Calculated properties

HSE06-D3(BJ)//r²SCAN+rVV10 with a CCSD(T) cluster correction predicts that the etch step (*O)SiCl3 + HF(g) → *OH + SiCl3F(g) (HF breaking the last Si-O back bond; once the site has reacted with 2 HCl) on α-cristobalite SiO2(101) with 4.9 Cl per nm² (1.63 nm² cell) (remark: not checked against measurements) has an adsorption energy before reaction (negative if bound) of -0.21 eV, a reaction energy (from the separated reactants to the separated products) of 0.09 eV, a reaction energy (from the separated reactants to the adsorbed products, before desorption) of -0.34 eV and a desorption energy of the gaseous product of 0.43 eV. HSE06-D3(BJ)//r²SCAN+rVV10 with a ωB97M-V cluster correction predicts that the etch step (*Ge)2(*GeH)Ge(OH) + HF(g) → (*Ge)(*GeH)GeF(OH) + *GeH (HF breaking the Ge-Ge back bond) on Ge(100)-(2×1), with one OH and one H on each dimer, and every OH on the same side of the row (at the Ge that starts bonded to O at 1.80, Ge at 2.44, Ge at 2.45 and Ge at 2.52 Å, whose 2.44 Å bond breaks, 1.28 nm² cell) (remark: not checked against measurements) has an adsorption energy before reaction (negative if bound) of -0.74 eV and a reaction energy (from the separated reactants to the product) of -0.04 eV.